DFT results

| Formula | Space group | System | Theory | Result |
|---|---|---|---|---|
| intermetallic OsSnPb | Ima2 | - | DFT-HSE06 | theoretical band-gap energy 0.00 eV |
| intermetallic Au2InPd7Sn2 | Cm | at 10 GPa | DFT-HSE06 | N(E) within ~0.4 eV of EF 0.290 states/eV per atom |